At the hybrid DFT (HSE06) level, elpasolite Cs₂KScCl₆ shows a calculated band gap of 5.70 eV.

According to r²SCAN+rVV10, NbO₂I [Pnma] has a density of 5.42 g/cm³, an energy above competing phases of -20 meV/atom and a cohesive energy of 5.71 eV/atom.

At the DFT (r2SCAN) level, V₃CN [Pnnm] shows a formation energy of -0.87 eV per atom.

According to DFT (r2SCAN), SrMnGe (strontium manganese germanide) [P4/nmm] has a magnetic moment of 0.00 μB per atom.